DFT results

* CuGeZr in Pnma: r²SCAN modulus of rigidity (G) 78.6 GPa, Young's modulus E 200 GPa, Poisson ratio (ν) 0.27, density 7.81 g/cm3, bulk modulus (K) 145 GPa, A_U 0.30
* Ba6NiPd2 in C2/m: r²SCAN+rVV10 modulus of rigidity (G) 6.2 GPa, Young's modulus E 16.1 GPa, Poisson ratio (ν) 0.30, density 4.63 g/cm3, bulk modulus (K) 12.6 GPa, A_U 1.2